DFT results

[DFT-PBEsol] Mo₈W₃Ta [No. 71]: heat of formation = -0.05 eV atom⁻¹
[PET-OMat-S (machine-learned potential)] AlFe₂Si [No. 221], V_Si⁰ defect (site 2 of 2), 32-atom simulation cell, with respect to the elemental phases: defect formation energy = 3.71 eV
[DFT-PBEsol] Al₅Ir₆Zr (010) [No. 65], 12.5 Å thick layer: surface energy per unit area = 2.43 J/m2
[DFT-PBEsol] CuAu2Te4 [C2/m], (001) surface, 12.1 Å film: work function φ = 4.66 eV